We ran PBEsol on Ga_In[0] in ordered In0.25Ga0.5Al0.25P in P-4m2, tetragonal (32-atom cell, from the pure elements) and found that its formation energy E_f is -0.46 eV.

When V_Cd[0] in ordered Mg0.5Cd0.5Te in P3m1, trigonal (36-atom cell, from the pure elements) is calculated with r2SCAN, the formation energy E_f is 3.21 eV.

When V_N[0] (next to 1 Si and 2 Ti) in N2OSiTi in P1, triclinic (30-atom cell, from the pure elements) is calculated with LDA, the formation energy E_f is 4.44 eV.

We ran r2SCAN on a neutral Cu-on-Ru antisite in RuCuAl4 in R-3m (24-atom cell, from the pure elements) (remark: doubtful: it includes the strain energy of another functional's geometry) and found that its formation energy E_f is 0.53 eV.

We ran r2SCAN on V_Mo[0] (site 1 of 2) in ordered TaMoAs0.5P1.5 in Cm, monoclinic (24-atom cell, from the pure elements) and found that its formation energy E_f is 2.41 eV.

We ran MACE-MPA-0 (machine-learned potential) on Al_i[0] in AlAs6In5 in P3m1, trigonal (36-atom cell, from the pure elements) and found that its formation energy E_f is 2.00 eV.

We ran RPBE on a neutral O vacancy (next to 2 Zr) in Pb2ZrTiO6 in Pm (30-atom cell, from the pure elements) (remark: doubtful: it includes the strain energy of another functional's geometry) and found that its formation energy E_f is 4.64 eV.

We ran PBEsol on V_Pb[0] (8-fold site) in shandite (Ni3Pb2S2) (28-atom cell, from the pure elements) (remark: doubtful) and found that its formation energy E_f is 1.81 eV.

When V_P[0] in CuPt-ordered GaP0.5As0.5 (28-atom cell, from the pure elements) is calculated with PBEsol+D3(BJ), the formation energy E_f is 3.44 eV.

When Li_i[0] in 4H-Ge (32-atom cell, from the pure elements) is calculated with SevenNet-0 (machine-learned potential), the formation energy E_f is -0.49 eV.

When V_Si[0] (site 3 of 11) in GeSi11 in P3m1, trigonal (48-atom cell, Si-rich) is calculated with PW91 (remark: doubtful: it includes the strain energy of another functional's geometry), the formation energy E_f is 3.09 eV.

When a neutral Hf interstitial in Hf3ZrO8 in Amm2 (24-atom cell, from the pure elements) is calculated with rSCAN (remark: doubtful: it includes the strain energy of another functional's geometry), the formation energy E_f is 4.46 eV.

We ran r2SCAN on a neutral Ar interstitial in ThCu2 in P6/mmm (36-atom cell, Cu-rich) and found that its formation energy E_f is 5.70 eV.

We ran PBE on V_O[0] (site 3 of 3) in O2Si in I-4m2, tetragonal (30-atom cell, O-rich) (remark: doubtful: it includes the strain energy of another functional's geometry) and found that its formation energy E_f is 5.22 eV.

We ran PBEsol+D3 on Ge_Mg[0] in GeMgN2 in R3m, rhombohedral (28-atom cell, from the pure elements) (remark: doubtful: it includes the strain energy of another functional's geometry) and found that its formation energy E_f is 2.04 eV.

When Al_In[0] (site 3 of 3) in AlIn5P6 in P-4m2, tetragonal (24-atom cell, from the pure elements) is calculated with PBE+rVV10L (remark: doubtful: it includes the strain energy of another functional's geometry), the formation energy E_f is -0.67 eV.

We ran r2SCAN on a neutral Al vacancy in AlBNAs in P1 (36-atom cell, from the pure elements) (remark: doubtful: it includes the strain energy of another functional's geometry) and found that its formation energy E_f is -0.63 eV.

We ran PET-OMat-S (machine-learned potential) on V_Ti[0] (site 1 of 7) in ordered Hf0.125Ti0.875Si in Pm, monoclinic (32-atom cell, from the pure elements) and found that its formation energy E_f is 3.12 eV.

We ran PET-OMAD-S (machine-learned potential) on Ge_Si[0] (next to 1 Ge, 6 Pt and 1 Si) in ordered PtGe0.375Si0.625 in Cm, monoclinic (32-atom cell, from the pure elements) and found that its formation energy E_f is 0.39 eV.

When Hf_Ta[0] (site 1 of 2) in C5HfTa4 in C2/m, monoclinic (30-atom cell, from the pure elements) is calculated with PET-OMat-S (machine-learned potential), the formation energy E_f is -0.85 eV.

When V_Ga[0] (site 4 of 5) in ordered Ga0.625Al0.375As in P3m1, trigonal (48-atom cell, from the pure elements) is calculated with PBE (remark: doubtful), the formation energy E_f is 3.23 eV.

We ran PET-OMat-S (machine-learned potential) on V_Sn[0] (site 3 of 4) in ordered Sn0.25Ge0.125Si0.625 in Cm, monoclinic (48-atom cell, from the pure elements) and found that its formation energy E_f is 2.39 eV.

We ran vdW-DF-cx on a neutral N vacancy (next to 3 Ge and 1 Si) in SiGe5N8 in R-3m (28-atom cell, from the pure elements) (remark: doubtful: it includes the strain energy of another functional's geometry) and found that its formation energy E_f is 2.77 eV.

When V_Si[0] in HfPtSi in F-43m, cubic (24-atom cell, from the pure elements) is calculated with LDA, the formation energy E_f is 4.18 eV.